According to rSCAN, CaAu2Si2 (I4/mmm, tetragonal) has an electronic DOS in a window of about ±0.2 eV centered on the Fermi energy of 0.258 states/eV per atom.